Calculated properties

Within HSE06, the oxygen vacancy near the interface between amorphous Al₂O₃ and ZnO(112̄0) (0.8 Å into the amorphous Al2O3 from interface 2, at a site bonded to 2 Al + 1 Zn) (remark: one site in one model; a metastable level; not converged with the cell's size; this method missed its lab check) is found to have a (+1/0) charge transition level above the VBM of ZnO of 2.28 eV, a CTL (+1/0) depth below the ZnO CBM of 0.24 eV, a (+1/0) charge transition level above the VBM of amorphous Al₂O₃ of 2.84 eV and a (+1/0) charge transition level below the CBM of amorphous Al₂O₃ of 2.60 eV.